First-principles data

DFT-HSE06 predicts that a niobium interstitial defect in diamond cubic elemental silicon (lowest-energy structure taken separately for each charge) has a relaxation volume of the defect with charge 0 of 7.1 Å^3, a strain derivative of the formation energy in charge state 0 under tensile biaxial strain in the (001) plane of -55 meV/%, a strain derivative of the defect formation energy for uniaxial stress along [110] (tensile strain positive), charge state 0, minimum over defect orientations of -31 meV/% and a rate of change of the formation energy with uniaxial-stress tensile strain along [110], q = 0, highest value over orientations of -21 meV/%. DFT-r2SCAN gives a nickel-on-aluminum substitution in Ru2Al3 (#139) (4e sublattice of Al) (remark: it's magnetic in only some functionals) an Ω_rel (supercell size: 245 sites) of -2.9 Å^3, a minimum interatomic distance between the defect atom and Al of 2.54 angstrom, an off-center displacement of the Ni defect atom of 0.14 angstrom, a Q_Bader(Ni), defect atom of -0.55 e and a m_loc(Ni defect), sign relative to the total moment of the cell of 0.77 μ_B. DD-r2SCAN predicts that Ti on Ge's site in diamond-cubic Ge (Fd-3m) (in its lowest form at each charge) has a relaxation volume in charge state -1 with the Fermi level at the valence band maximum of 9.3 Å^3, a defect relaxation volume in charge state -1 at E_F = E_CBM of 1.6 Å^3, a min. slope of formation energy vs. (001) biaxial tensile strain across orientational variants of the defect, q = -1, E_F = VBM of -70 meV/%, a biaxial strain coefficient of the defect formation energy ((001) plane, tensile positive), highest value over all orientations, charge state -1, Fermi energy at the valence-band edge of -29 meV/%, a strain sensitivity of the defect formation energy under [110] uniaxial tensile stress, signed minimum over orientations (q = -1, Fermi level at VBM) of -34 meV/% and a max ∂E_form/∂ε for [110] uniaxial stress, tension positive, maximum taken over orientations, charge state q = -1, ε_F = VBM of -14 meV/%. DD-r2SCAN predicts that P on Si's site next to interstitial H in HfSiO4 (I41/amd) (in its lowest form at each charge) (remark: not checked against measurements) has a relaxation volume in charge state -2 with the Fermi level at the valence band maximum of 6.9 Å^3, a defect relaxation volume in charge state -2 at E_F = E_CBM of -0.9 Å^3, a linear strain dependence of the formation energy under in-plane biaxial tension on (001), defect charge -2, Fermi level pinned at the valence band edge of 3 meV/%, a strain sensitivity of the defect formation energy under [100] uniaxial tensile stress, signed minimum over orientations (q = -2, Fermi level at VBM) of -9 meV/% and a max ∂E_form/∂ε for [100] uniaxial stress, tension positive, maximum taken over orientations, charge state q = -2, ε_F = VBM of 11 meV/%. DFT-r2SCAN gives the vacancy–germanium complex (V_Si–Ge_Si) in fluorite-type cobalt disilicide (#225) (ground-state configuration along the migration path) (remark: a rival form or path lies close; not checked against measurements) a V_rel of -1.8 Å^3. DFT-r2SCAN predicts that a palladium-on-aluminum substitution in sapphire (aluminium oxide) (lowest-energy structure taken separately for each charge) (remark: not checked against measurements) has a relaxation volume in charge state -1 with the Fermi level at the valence band maximum of 10.8 Å^3 and a defect relaxation volume in charge state -1 at E_F = E_CBM of 2.9 Å^3. DFT-HSE06 gives a ruthenium-on-silicon substitution in 4H-carborundum (lowest-energy structure taken separately for each charge) (remark: not checked against measurements) a relaxation volume in charge state +1 with the Fermi level at the valence band maximum of 4.3 Å^3, a defect relaxation volume in charge state +1 at E_F = E_CBM of 4.7 Å^3, a linear strain dependence of the formation energy under in-plane biaxial tension on (001), defect charge +1, Fermi level pinned at the valence band edge of -147 meV/%, a strain sensitivity of the defect formation energy under [100] uniaxial tensile stress, signed minimum over orientations (q = +1, Fermi level at VBM) of -62 meV/% and a max ∂E_form/∂ε for [100] uniaxial stress, tension positive, maximum taken over orientations, charge state q = +1, ε_F = VBM of -49 meV/%. DD-r2SCAN gives the silicon–nitrogen complex (Si_Ga–N_O) in β-gallia (lowest-energy structure taken separately for each charge) (remark: the pair may not be bound; not checked against measurements) a relaxation volume in charge state +1 with the Fermi level at the valence band maximum of -2.4 Å^3 and a defect relaxation volume in charge state +1 at E_F = E_CBM of 4.8 Å^3. DFT-r2SCAN gives a zirconium-on-gallium substitution in wurtzite gallium(III) nitride (#186) (lowest-energy structure taken separately for each charge) (remark: not checked against measurements) a relaxation volume in charge state +1 with the Fermi level at the valence band maximum of 8.1 Å^3, a defect relaxation volume in charge state +1 at E_F = E_CBM of 13.8 Å^3, a linear strain dependence of the formation energy under in-plane biaxial tension on (001), defect charge +1, Fermi level pinned at the valence band edge of -217 meV/% and a linear coefficient of E_f(ε) for uniaxial stress in the [100] direction, ε > 0 in tension, charge state +1, ε_F at the VBM of -73 meV/%. DFT-PBEsol gives interstitial Sn in Si2N2O (Cmc21) (in the lowest form on its migration path) (remark: not checked against measurements) a relaxation volume of the defect with charge 0 of 13.9 Å^3. DFT-r2SCAN gives O bound to the Co vacancy in CoAl (cobalt monoaluminide) (#221) (O coordinated by 1 Co and 4 Al) (remark: run without spin, though r2SCAN would give the crystal moments; rough, from a coarse k-mesh) a V_rel of 2.1 Å^3. DFT-r2SCAN gives Cr on Hf's site in HfZrO4 (Pc) (an ordered alloy, in its lowest form at each charge) (remark: not checked against measurements) a relaxation volume of the defect with charge 0 of -2.7 Å^3.